| formula | space group | case | functional | remark | result |
|---|---|---|---|---|---|
| Ta4RhSn | I422 | - | optB88-vdW | - | average DOS within approximately ±0.4 eV of the Fermi level 0.881 states/eV per atom |
| NbSe2IBr | P-1 | 2D sheet, 4 layers | r2SCAN+rVV10 | doubtful | direction-averaged hole mass mh (harmonic mean) 2.184 m₀ |
| Ta4Nb2VC7 | R3m | Sn-on-Ta substitution (Sn_Ta) (site 3 of 4), 25% Sn | DFT-r2SCAN | - | a-axis lattice constant 3.152 Å; c 54.55 Å; average nearest-neighbor distance at the 6-coordinate dopant site 2.335 Å; relative change in volume per atom 2.913 % |
| Al2C | P6_3/mmc | - | DFT-HSE06 | - | calculated bandgap energy 0.42 eV |